Simulation summary

Within CAM-B3LYP, HgZn4SSe4 (space group R3m) (+1% biaxial strain in the (10-10) plane, other dimensions held) is found to have a calculated energy band gap of 3.5 eV. rhombohedral SnLiAs (space group R3̄m) was studied in HSEsol, where its calculated energy band gap equals 0.0 eV. Within hybrid DFT (HSE06), orthorhombic FeLiF₄ (space group Cmmm) is found to have a calculated energy band gap of 4.6 eV. Within hybrid DFT (HSE06), trigonal ZnSrLiF₆ (space group P312) is found to have a calculated energy band gap of 0.0 eV. Within HISS+SOC, Hf4BN (space group Cmmm) is found to have a calculated energy band gap of 0.0 eV. tetragonal NaCsSe (space group P4₂/mmc) was studied in revM11, where its calculated energy band gap equals 5.6 eV. tetragonal GaInB₂N₄ (space group I4̄2m) (uniaxial strain ∥ [001]: +0.8%) was studied in DFT (PBEsol), where its calculated energy band gap equals 1.9 eV. In3AlSb2As2 (space group C2) (at 1 GPa) was studied in optB86b-vdW (remark: doubtful: the gap is so narrow that the bands may be crossed or inverted), where its calculated energy band gap equals 0.1 eV. Within HISS+SOC, rhombohedral In₂AlRbI₆ (space group R3) is found to have a calculated energy band gap of 2.8 eV. Within HISS, monoclinic Al₂InNAs₂ (space group Cm) (in the InAl₂NSb₂ lattice) is found to have a calculated energy band gap of 0.0 eV. Eu2Mg4AgAu (space group Amm2) was studied in hybrid DFT (HSE06), where its calculated energy band gap equals 0.0 eV. rhombohedral GaIrMgSr (space group R3m) (in the SrMgNiGa lattice) was studied in HSE12, where its calculated energy band gap equals 0.0 eV.